Simulation summary

r2SCAN run on NiGe3 (P2_1) finished: theoretical density = 6.38 g/cm³, decomposition energy (negative if stable) = 60 meV atom⁻¹, E_coh per atom = 4.14 eV/atom, DOS at the Fermi level = 0.21 per eV per atom
r2SCAN run on Zr12O11 (Pmm2), no spin finished: theoretical density = 6.86 g/cm³, E_coh per atom = 7.10 eV/atom, DOS at the Fermi level = 0.017 per eV per atom
r2SCAN run on SrIn2ZrN4 (P3m1) finished: theoretical density = 6.39 g/cm³, decomposition energy (negative if stable) = 30 meV atom⁻¹, E_coh per atom = 4.74 eV/atom, DOS at the Fermi level = 0.03 per eV per atom
r2SCAN+U run on Sr3NiO4 (C2/m), nonmagnetic calculation finished: theoretical density = 5.39 g/cm³
PBEsol run on ZrCo5 (F-43m) finished: theoretical density = 8.81 g/cm³, decomposition energy (negative if stable) = 49 meV atom⁻¹, DOS at the Fermi level = 0.98 per eV per atom
r2SCAN run on NiMnTi2N4 (I-4m2) finished: theoretical density = 5.90 g/cm³, decomposition energy (negative if stable) = 72 meV atom⁻¹, E_coh per atom = 5.62 eV/atom, DOS at the Fermi level = 0.35 per eV per atom
r2SCAN+rVV10 run on Al2Se3 (Pnma) finished: theoretical density = 4.16 g/cm³, E_coh per atom = 4.08 eV/atom [expt.: Al2Se3 (phase not stated): cohesive energy = 3.93 eV per atom (heats of formation); Al2Se3 (α): density = 3.9 g/cm³ (300 K)]
r2SCAN run on Sc4ZrN2 (P3m1) finished: theoretical density = 4.19 g/cm³, decomposition energy (negative if stable) = 25 meV atom⁻¹, E_coh per atom = 5.72 eV/atom, DOS at the Fermi level = 0.57 per eV per atom
r2SCAN+U run on V3O4 (P2) finished: theoretical density = 4.86 g/cm³, decomposition energy (negative if stable) = 49 meV atom⁻¹, DOS at the Fermi level = 0.05 per eV per atom
r2SCAN+rVV10 run on ZrSnSiO6 (Imma) finished: theoretical density = 5.51 g/cm³, decomposition energy (negative if stable) = 50 meV atom⁻¹, E_coh per atom = 6.41 eV/atom
r2SCAN+U run on NiWSiO6 (P2) finished: theoretical density = 5.72 g/cm³, decomposition energy (negative if stable) = 35 meV atom⁻¹
r2SCAN run on BaMn2N2 (I4/mmm) finished: theoretical density = 6.28 g/cm³, decomposition energy (negative if stable) = 12 meV atom⁻¹, E_coh per atom = 4.28 eV/atom